bare monoclinic HfO2(-111), F atom (in F3S; bonded to S, and to Hf of the surface; F-S 1.82 Å, F-surface Hf 2.25 Å) of reacted SF4 (split into F3S (on Hf and O) and F (on Hf)), coverage 0.76 per nm²
functional: PBEsol ΔSCF on r2SCAN+rVV10 geometries
remark: not checked against measurements; other products may be lower
ΔBE F 1s vs. gaseous SF4 reference averaged over 4 F atoms bonded to S: -2.78 eV

clean (0001) face of Al2O3 in the alpha phase, F atom (in F4W; bonded to W; one of 2 alike) of the adsorbed product of the step WF5* → WF4* + F* (earlier: WF6 dissociates at its bond to F), coverage 0.73 per nm²
functional: PBEsol ΔSCF on r2SCAN+rVV10 geometries
remark: not checked against measurements; the product may have lower forms; less sure, as electrons probably drifted into a level that the hole pulls down
chemical shift ΔEb of the fluorine 1s binding energy relative to fluorine bonded to tungsten in WF6 vapour: -2.98 eV

adsorbate-free Cu (111) facet, F atom (bonded to Sn, and to 2 Cu of the surface) of intact adsorbed SnF4, coverage 1.14 per nm²
functional: RPBE ΔSCF on r2SCAN+rVV10 geometries
remark: not checked against measurements; partly dissociated, with a bond stretched by over 18%
F 1s binding energy shift relative to F bonded to Sn in gas-phase SnF4 (work function of the adsorbate-free surface added): -4.53 eV

monoclinic Ga2O3, substitutional Li impurity at the Ga site paired with a substitutional F impurity at the O site, charge -1, on the O site with 3 Ga at 1.84 to 1.94 Å and the Ga site with 4 O at 1.84 to 1.87 Å, atom: F with 1 Li at 1.98 Å, 2 Ga at 2.01 Å and 1 O at 2.56 Å, part of the defect
functional: PBEsol ΔSCF on r2SCAN geometries
remark: such values missed their lab check, which had only other elements
ΔEB(F 1s) relative to F_O (q = +1): -1.31 eV

bare anatase TiO2(101), F atom (bonded to Ti of the surface; F-surface Ti 1.81 Å) of reacted NF3 (split into NO (with O from the slab, with no bond to the surface) and 3 × F (on Ti)), coverage 0.86 per nm²
functional: r2SCAN ΔSCF on r2SCAN+rVV10 geometries
remark: not checked against measurements; other products may be lower
chemical shift ΔEb of the fluorine 1s binding energy relative to fluorine bonded to nitrogen in NF3 vapour: -5.30 eV
initial-state component of the F 1s binding energy shift with respect to F bound to N in gaseous NF3: -2.87 eV
screening contribution to the F 1s binding energy shift with respect to F bound to N in gaseous NF3: -2.43 eV

Si0.5Ge0.5(100)-(2×1) with the dangling bond of every dimer atom saturated by one H, F atom (in C4F6; bonded to C; F-C 1.37 Å; one of 3 alike) of reacted hexafluorobutadiene (inserted into a surface Ge-Si bond), coverage 0.82 per nm²
functional: r2SCAN ΔSCF on r2SCAN+rVV10 geometries
remark: not checked against measurements; one random arrangement of the alloy; other products may be lower
ΔBE F 1s vs. gaseous C4F6 reference (F bonded to C, r(F–C) 1.31 Å): -3.41 eV
initial-state part of the F 1s shift (relative to F bonded to C in gaseous C4F6, F-C 1.31 Å): -1.51 eV
final-state (screening) part of the F 1s shift (relative to F bonded to C in gaseous C4F6, F-C 1.31 Å): -1.90 eV

Ru(0001) slab with an ordered (2×2) overlayer of O adatoms in threefold hcp positions (¼ monolayer), F atom (bonded to 3 Ru of the surface) of reacted SF4 (split into F3S (on Ru) and F (on Ru)), coverage 0.99 per nm²
functional: RPBE ΔSCF on r2SCAN+rVV10 geometries
remark: not checked against measurements; other products may be lower
ΔEB(F 1s) + Φ(adsorbate-free surface), relative to the average over 4 F bonded to S in gaseous SF4: -5.64 eV

adsorbate-free Co (0001) facet, F atom (in F2S; bonded to S; one of 2 alike) of reacted SF4 (split into F2S (on Co) and 2 × F (on Co)), coverage 1.19 per nm²
functional: PBEsol ΔSCF on r2SCAN+rVV10 geometries
remark: not checked against measurements; other products may be lower
ΔEB(F 1s) + Φ(adsorbate-free surface), relative to the average over 4 F bonded to S in gaseous SF4: -4.35 eV

4H-SiC, substitutional Sc impurity at the Si site paired with a substitutional F impurity at the C site, 4H polytype, charge 0, on the C site with 4 Si at 1.89 Å and the Si site with 4 C at 1.89 to 1.90 Å, atom: F with 1 Si at 1.64 Å and 1 Sc at 2.01 Å, part of the defect
functional: r2SCAN ΔSCF
remark: such values missed their lab check, which had only other elements
ΔEB(F 1s) relative to F_C (q = +1): -0.63 eV
initial-state component of the F 1s XPS chemical shift, referenced to fluorine substituting for carbon in the +1 charge state: -0.88 eV
final-state contribution to the F 1s core-level shift relative to F on the C site in charge state +1: 0.25 eV

β-Si3N4 (0001) surface without adsorbates, F atom (in BF2; bonded to B) of reacted BF3 (split into BF2 (on N and Si) and F (on Si)), coverage 0.67 per nm²
functional: PBEsol ΔSCF on r2SCAN+rVV10 geometries
remark: not checked against measurements; the surface is metastable, as it has a lower form; other products may be lower
chemical shift ΔEb of the fluorine 1s binding energy relative to fluorine bonded to boron in BF3 vapour: -1.07 eV

(-111)-oriented monoclinic ZrO2 after surface hydroxylation (4.5 × 10¹⁴ OH/cm² in bridging sites), F atom (bonded to Si) of intact adsorbed SiF4, coverage 0.75 per nm²
functional: HSE06 ΔSCF on r2SCAN+rVV10 geometries
remark: not checked against measurements; a bond of the surface opens
chemical shift ΔEb of the fluorine 1s binding energy relative to fluorine bonded to silicon in SiF4 vapour: -4.52 eV